Calculated properties

When a surface Ru atom (bonded to 3 H and 9 Ru, and to S of the adsorbate; 0.1 Å above the adsorbate-free surface's top heavy atom; one of 3 alike) beside adsorbed atomic S on Ru(0001), with a full layer of H in fcc hollows (coverage 0.99 per nm²) is calculated with PBEsol ΔSCF on r2SCAN+rVV10 geometries, the Ru 3d5/2 BE (vs. EF, one-point calibration to experiment) is 279.90 eV and the Ru 3d5/2 chemical shift referenced to the substrate's own Ru 3d5/2 line is -0.09 eV.
When a surface Ru atom (bonded to 6 Al and 4 Ru, and to N and Hf of the adsorbate; 0.2 Å above the adsorbate-free surface's top heavy atom) beside intact adsorbed HfCp(NMe2)3 on pristine RuAl(110) (adsorption density 1.00 nm⁻²) is calculated with r2SCAN ΔSCF on r2SCAN+rVV10 geometries (remark: its lab check passed, but had no case like this; partly dissociated, with a bond stretched by over 18%; its calibration, in a metal, may not carry over; at best metastable, as a reacted form is lower), the Ru 3d5/2 BE (vs. EF, one-point calibration to experiment) is 278.97 eV.